DFT results

| formula | system | functional | remark | electron work function [eV] |
|---|---|---|---|---|
| GeSc2Te4 | two-dimensional structure | GGA-PBEsol | - | 4.9 |
| ordered FeSe0.5Te0.5 | two-dimensional structure | GGA-PBEsol | doubtful | 4.7 |
| Nb2Se2STe | two-dimensional structure | GGA-PBE | doubtful | 5.2 |
| SnGaSbTe4 | two-dimensional structure | GGA-PBE | doubtful | 4.6 |
| HfPbTe2Se2 | two-dimensional structure, on the lattice of HfSnTe2Se2 | GGA-PBEsol | doubtful | 5.3 |
| Re2VS4Se2 | two-dimensional structure | GGA-PBEsol | doubtful | 4.1 |
| Nb2S3Se | sheet | GGA-PBE | doubtful | 6.0 |
| HfSnSe10 | sheet | HSE | doubtful: this k-mesh is coarse for a metal | 5.6 |
| GeSb2Se4 | two-dimensional structure, +2% biaxial strain in its plane | DFT-LDA | doubtful | 6.0 |
| PdTaNbSe6 | two-dimensional structure | GGA-PBE | - | 5.1 |
| CoCrS2Br2 | two-dimensional structure | GGA-PBE | doubtful | 5.4 |
| MoVS4 | two-dimensional structure, +2% uniaxial strain in its plane, at right angles to a shortest lattice vector, other dimensions held | r²SCAN | - | 6.1 |
| AlTaSe2Te2 | two-dimensional structure, +3% uniaxial strain along a shortest lattice vector, other dimensions held | GGA-PBEsol | doubtful | 5.0 |
| SbVTe4 | sheet, +3% uniaxial strain in its plane, at right angles to a shortest lattice vector, other dimensions held | GGA-PBEsol | - | 5.1 |
| ordered SnSe1.5Te0.5 | two-dimensional structure, on the lattice of W2Se3Te | GGA-PBEsol | doubtful | 5.1 |
| ordered Hf0.5Ti0.5Se2 | two-dimensional structure | optB88-vdW | doubtful | 5.6 |